monoclinic (P21/c) Hf0.5Zr0.5O2 with Yb on 12.5% of the cation sites and compensating vacancies on 3.12% of the O sites, stress-free, one quasi-random Hf14Zr14Yb4O62 cell
functional: DFT (LDA)
remark: not checked against measurements
energy relative to the polar Pca21 phase: -19.9 meV per formula unit

amorphous Si3N4 with 4.3 NH2 and 4.3 NH per nm², tetrakis(dimethylamido)hafnium adsorbed on a full inhibitor layer of butanoic acid (bound by nPrCOOH + NH2* → C4H7O2* + NH3; 4.3 per nm²), less one molecule per cell,, 1.16 nm² cell
functional: transition-state theory on rev-vdW-DF2//r2SCAN+rVV10
remark: not checked against measurements; one patch of a glass that a learned potential made; the slab has a lower form; with estimated vibrations
log10 of the rate constant of molecular desorption in s⁻¹ (150 °C): 12.5

interstitial H near the interface of SiO2 on Si(001) under 1.5% biaxial tension, 8.2 Å into the Si from interface 1, bonded to 2 Si at charge +1, bonded to 1 Si at charge -1
functional: DFT (r2SCAN)
remark: one site in one model; a metastable level in HSE06; the same calculation in HSE06 missed its lab check
transition level above valence band of Si (+1/0): 0.41 eV

Pca2₁ Hf₀.₅Zr₀.₅O₂ with 12.5% Ce on the cation sites, (001) film at 0% biaxial strain, one quasi-random Hf14Zr14Ce4O64 cell, single domain, axis 1 the long one and 3 along the polarization as counted from fluorite
functional: DFT (LDA)
remark: not checked against measurements
elastic constant C44: 84 GPa
elastic constant C55: 85 GPa
elastic constant C66: 119 GPa

cobalt monosilicide (space group P2₁3, cubic), random substitution of silicon by cobalt, 6.2 per 100 lattice sites, or 12% of the Si sites, begun with parallel moments
functional: DFT-PBEsol
density of states at the Fermi level: 0.73 states/(eV atom)

gaseous HfF4
functional: PBE0-D3(BJ)
dipole moment: 0.00 D
HOMO energy: -12.18 eV
calculated HOMO-LUMO gap: 11.22 eV
zero-point energy: 21.0 kJ/mol
standard entropy at 298 K: 327 J/(mol K)
harmonic wavenumber of the strongest infrared band: 661 cm-1

InGaZnO₄ (R3m) with [Sn_Zn] = 7.7×10²⁰ cm⁻³ (6.25% of all Zn sites), crystal with Ga and Zn in separate layers, periodic array of neutral dopants, at the undoped r2SCAN lattice
functional: DFT (r2SCAN)
remark: not checked against measurements
mean linear lattice strain if the cell were freed: 0.350 %
lattice strain along c if the cell were freed: 0.536 %
lattice strain perpendicular to c if the cell were freed: 0.257 %
linear lattice strain per dopant density: 4.56 Å³
calculated change in the band gap from the dopants' lattice strain alone: -0.045 eV

low-density non-crystalline InGaZnO₄ (mass density 5.53 g/cm³), Zn atom (bonded to 4 O; 3.52 Å from the defect) at an O vacancy (charge 0; the missing O was bonded to 1 In, 2 Ga and 1 Zn; nearest metals Ga at 1.7 Å, Zn at 1.8 Å, In at 2.4 Å, Ga at 2.5 Å and Ga at 3.4 Å)
functional: DFT (r2SCAN)
remark: not checked against measurements; a learned potential made the glass; with the core hole its sign may differ
initial-state Zn 1s binding-energy shift (relative to its element's mean in the defect-free film): 0.59 eV
initial-state Zn 1s binding-energy shift (relative to the same atom without the defect): -0.02 eV

a single Cu adatom on bare GaN(10-10), unreacted with the surface
functional: r2SCAN+rVV10
remark: this method missed its lab check
binding energy against the free atom (positive if bound): 2.54 eV

bond scission of adsorbed SiH₃F that gives SiH₃* and F* on iridium (211)
functional: harmonic transition-state theory on RPBE//rev-vdW-DF2
remark: the path may rise further; it probably has a faster way to split; only an estimate, as no saddle converged; a reactant or product has no intact minimum; further bonds break past the saddle
log10 of the reaction probability per collision from the gas (300 °C): -7.6

reaction CoCp(CO)* → Co(Cp)* + CO* on Co(0001)
functional: optB88-vdW//rev-vdW-DF2
remark: this method puts whole depositions too far uphill
reaction energy (each species adsorbed separately): 0.16 eV

the reaction H2* → 2 H* on Rh(111) precovered with 4.0 Cl per nm², 1.01 nm² cell
functional: rev-vdW-DF2
remark: not checked against measurements
reaction energy (each species adsorbed separately): -0.32 eV